Calculated properties

r2SCAN predicts that Zr5Si2As2 (space group Cmce) has a L* of 72, an a* of 2, a CIELAB b* (+ yellow, − blue) of 2 and a colour coordinate C* (CIELAB) of 3. r2SCAN gives WFe4Al5 (space group P4/mmm) a L* of 78, an a* of 1, a CIELAB b* (+ yellow, − blue) of 3 and a colour coordinate C* (CIELAB) of 4. r2SCAN gives TiNb3N4 (space group Pm-3m) a L* of 96, an a* of -2, a CIELAB b* (+ yellow, − blue) of 7 and a colour coordinate C* (CIELAB) of 7. r2SCAN gives La4Ni3Al16 (space group P4/mmm) a L* of 81, an a* of 0.00, a CIELAB b* (+ yellow, − blue) of -3 and a colour coordinate C* (CIELAB) of 3. r2SCAN gives Ca5AgAu4 (space group P4/mmm) a L* of 76, an a* of 4, a CIELAB b* (+ yellow, − blue) of 5 and a colour coordinate C* (CIELAB) of 6. r2SCAN gives MgPd5Au6 (space group Cmmm) a L* of 79, an a* of 2, a CIELAB b* (+ yellow, − blue) of 4 and a colour coordinate C* (CIELAB) of 5. r2SCAN gives Ti5Ga (space group P-62m) a L* of 80, an a* of 2, a CIELAB b* (+ yellow, − blue) of 0.00 and a colour coordinate C* (CIELAB) of 2. r2SCAN predicts that Mg2CuAu5 (space group Pbam) has a L* of 84, an a* of 6, a CIELAB b* (+ yellow, − blue) of 4 and a colour coordinate C* (CIELAB) of 7. r2SCAN predicts that SrIn2Sn2 (space group I4/mmm) has a L* of 81, an a* of 1, a CIELAB b* (+ yellow, − blue) of -5 and a colour coordinate C* (CIELAB) of 6. r2SCAN gives CaLa3Pd12 (space group P4/mmm) a L* of 75, an a* of -3, a CIELAB b* (+ yellow, − blue) of 1 and a colour coordinate C* (CIELAB) of 3. r2SCAN gives BaY2Ag3 (space group P4/mmm) a L* of 65, an a* of -3, a CIELAB b* (+ yellow, − blue) of -7 and a colour coordinate C* (CIELAB) of 8. r2SCAN predicts that YSc2ZrN4 (space group R3m) has a L* of 43, an a* of -11, a CIELAB b* (+ yellow, − blue) of -22 and a colour coordinate C* (CIELAB) of 24. r2SCAN predicts that VCrMnIr (space group F-43m) has a L* of 81, an a* of -1, a CIELAB b* (+ yellow, − blue) of 1 and a colour coordinate C* (CIELAB) of 1. r2SCAN predicts that MnPdPt4As (space group P4/mmm) has a L* of 83, an a* of 1, a CIELAB b* (+ yellow, − blue) of 2 and a colour coordinate C* (CIELAB) of 2. r2SCAN gives ZrPdSn (space group Pnma) a L* of 75, an a* of 1, a CIELAB b* (+ yellow, − blue) of 1 and a colour coordinate C* (CIELAB) of 1. r2SCAN gives La3Ag2In7 (space group R-3m) a L* of 82, an a* of 0.00, a CIELAB b* (+ yellow, − blue) of 1 and a colour coordinate C* (CIELAB) of 1.